Within r²SCAN ΔSCF on r²SCAN+rVV10 geometries, a surface Cu atom (bonded to H and 9 Cu, and to Si of the adsorbate; level with the adsorbate-free surface's top heavy atom; one of 2 alike) beside intact adsorbed SiH2(NMe2)2 on pristine Cu(111) (adsorbate coverage of 1.14 per nm²) (remark: its lab check passed, but had no case like this) is found to have a core-level Cu 2p3/2 binding energy (from the Fermi level, calibrated to one measured line) of 933.35 eV, a core-level Cu 2p3/2 binding-energy shift (relative to the substrate's own line) of 0.54 eV, an initial-state part of the Cu 2p3/2 shift (relative to the substrate's own line) of 0.70 eV and a final-state (screening) part of the Cu 2p3/2 shift (relative to the substrate's own line) of -0.16 eV.